Computed values

Within DFT (PBEsol), SnPb$_{2}$Si$_{3}$Ge$_{6}$ (P31m) ((0001) biaxial strain, ε = -1.6%) is found to have an energy relative to the unstrained cell of 5.783 meV/atom and a mean in-plane stress, positive in tension of -2.343 GPa. boron nitride (Fmm2) ((010) biaxial strain, ε = -2.4%) was studied in GLLB-SC, where its calculated band gap equals 6.2 eV. Measurements on unstrained BN (hexagonal, P63/mmc) find a band gap of 6.4 eV (approximate). ordered In$_{0.5}$Ga$_{0.5}$S (P$\bar{3}$m1) ((0001) biaxial strain, ε = +0.75%) was studied in PBE+D3(BJ) (remark: doubtful), where its static dielectric constant equals 10. Be$_{3}$AlPBi$_{2}$ (P$\bar{6}$m2) (P = 2 GPa) was studied in RPBE, where its density of states within about 0.2 eV of the Fermi level equals 0.232 states/eV per atom.